| Compound | Space group | System | Theory | Remark | Result |
|---|---|---|---|---|---|
| gaseous Zr(NMe2)2(OH)2⁺ | - | doublet, cation of: bis(dimethylamido)dihydroxozirconium | ωB97X-D3(BJ) | - | charge on the Zr atom from Hirshfeld population analysis (HPA) 0.88 e; least positive Hirshfeld partial charge on a dimethylamido (NMe2) ligand 0.06 e; most positive Hirshfeld partial charge on a single N(CH3)2 ligand 0.39 e; sum of the O and H Hirshfeld charges in each hydroxo ligand -0.17 e; Zr Hirshfeld spin population -0.04; lowest Hirshfeld group spin population among the N(CH3)2 ligands 0.17 |
| t-phase ZrO2 (P42/nmc) with 3.12% Be (cation-site basis) and 1.56% compensating O vacancies (O-site basis) | - | 0% biaxial strain relative to the polar phase's (111) plane, lowest-energy orientation for this phase, one Zr31BeO63 SQS cell | r²SCAN | not checked against measurements | shortest cell edge in the pseudocubic setting 5.083 Å; second-longest pseudocubic lattice parameter 5.096 Å; maximum pseudocubic lattice parameter 5.215 Å |
| gaseous Zr(NHMe)(OMe)3 | - | name: trimethoxo(methylamido)zirconium | ωB97X-D3(BJ) | - | interatomic distance d(Zr-N) 2.045 Å; central atom–ligand distance d(Zr–O) 1.930 Å; minimum N-Zr-O angle 107 deg; maximum bond angle θ(N-Zr-O) 109 deg; smallest angle subtended at zirconium by two bonded oxygen atoms 108 deg; maximum O–Zr–O valence angle 113 deg |
| gas-phase dissociative ionization e⁻ + Ni(C2Me2)(CO)3 → Ni(C2Me2)(CO)2⁺ + CO + 2 e⁻ | - | C2Me2: 2-butyne | ωB97M-V//ωB97X-D3(BJ) | not checked against measurements; far from the other functionals; the double hybrid and the other functionals disagree | reaction threshold energy from thermochemistry at 0 K 7.32 eV |
| Pd2PbBi | Cm | r2SCAN structure, axes c < a < b | r²SCAN | - | product of bulk resistivity and electron mean free path ρ0λ (constant λ, conductivity averaged over directions) 19.7 ×10⁻¹⁶ Ω m² |
| Al(C2H5)3* → Al(C2H5)2* + C2H5* on Al-terminated θ-CuAl2(001) with 8.2 preadsorbed Cl atoms per nm² | - | supercell area of 1.46 nm² | harmonic transition-state theory on r²SCAN+rVV10//rev-vdW-DF2 | the same calculation in rev-vdW-DF2 missed its lab check on clean surfaces' barriers; the surface itself rearranges; any barrier to entering the layer is left out; may be too fast, as any rise to the separated fragments isn't counted | log10 of the reactive sticking probability at 300 °C, assuming no blocking by the layer -7.5 |
| gas-phase reaction AlH(N(CH3)2)2 → AlH2(N(CH3)2) + CH3NCH2 | - | - | transition-state theory on r²SCAN-D4//PBE0-D3(BJ) with Lindemann falloff | the same calculation in ωB97M-V missed its lab check on main-group rates; the saddle lies below the separated products | common logarithm of the gas-phase rate coefficient in s⁻¹ at 300 °C, N2 pressure 100 Pa -1.6 |
| gas-phase reaction Rh(thd)3 → Rh(thd)2 + thd | - | thd: 2,2,6,6-tetramethyl-3,5-heptanedionato | a collision-limit estimate on PBE0-D3(BJ) | not checked against measurements | maximum possible log10 k∞ at 200 °C, k∞ in s⁻¹ -10.1; maximum possible log10 k∞ at 300 °C, k∞ in s⁻¹ -4.3; maximum possible log10 k∞ at 400 °C, k∞ in s⁻¹ -0.2 |